Calculated properties

The yttrium-gallium pair (Y_Al–Ga_Al) in AlN (aluminum nitride) (charge +1, spin 1/2, about C1 symmetry, nucleus: Al with 4 N at 1.85 to 1.95 Å, 1.95 Å from the atom with the most spin) was studied in HSE06, where its quadrupole coupling eQVzz/h of ²⁷Al equals 11.1 MHz, its field-gradient asymmetry η equals 0.41, its net spin on the atom (in its Voronoi cell) equals -0.002 electrons, its net s spin on the atom (in its PAW sphere) equals -0.002 electrons, its net p spin on the atom (in its PAW sphere) equals -0.005 electrons and its net d spin on the atom (in its PAW sphere) equals 0.003 electrons.

The hafnium-fluorine pair (Hf_Al–F_O) in α-alumina (space group R-3c) (charge +1, spin 1/2, about C1 symmetry, nucleus: Al with 6 O at 1.84 to 2.00 Å, 3.61 Å from the atom with the most spin) was studied in PBEsol on HSE06 geometries, where its quadrupole coupling eQVzz/h of ²⁷Al equals -3.96 MHz and its net spin on the atom (in its Voronoi cell) equals 0.005 electrons.

The vacancy-aluminum pair (Va_O–Al_Zr) in monoclinic zirconia (space group P2_1/c) (charge +2, spin 1/2, on the O site with 3 Zr at a mean 2.09 Å, about C1 symmetry, nucleus: Al with 5 O at 1.85 to 1.91 Å, part of the defect, 1.86 Å from the atom with the most spin) was studied in PBEsol on HSE06 geometries, where its quadrupole coupling eQVzz/h of ²⁷Al equals 5.66 MHz and its net spin on the atom (in its Voronoi cell) equals -0.007 electrons.

Within DD-PBE0 on HSE06 geometries, the tin-aluminum pair (Sn_Si–Al_Si) in α-quartz silica (charge +1, spin 1, about C1 symmetry, nucleus: Al with 4 O at 1.67 to 1.81 Å, part of the defect, 1.81 Å from the atom with the most spin) (remark: HSE06, which gave the structure, may spread the hole too far) is found to have a quadrupole coupling eQVzz/h of ²⁷Al of -17.1 MHz and a net spin on the atom (in its Voronoi cell) of -0.015 electrons.